DFT results

formula  symmetry  expt.  functional  remark  enthalpy of formation [eV per atom]
C16H12N8S2  P-1  -  rVV10  -  0.03
Nb2VSi2  P4/mbm  -  PET-OMat-S (machine-learned potential)  -  -0.61
Fe2Co4AlGe  P4/nmm  -  r2SCAN  -  -0.34
CaIrCoSi2  C2  -  MACE-MPA-0 (machine-learned potential)  -  -0.77
Co4Ni5  I4/mmm  -  r2SCAN  doubtful: it includes the strain energy of another functional's geometry  -0.01
ZrSeTe  C2/m  -  r²SCAN+rVV10  -  -1.30
CdSiAs2  Amm2  CdSiAs2 (I-42d): formation enthalpy -74.5 kJ/mol  HSE06  doubtful: it includes the strain energy of another functional's geometry  -0.04
MgHg2S3  P-3m1  -  PBEsol  -  -0.48